## Ba2LaNbO6 [C2/m]
r²SCAN results
G-modulus: 44 GPa
Young's modulus (Y): 119 GPa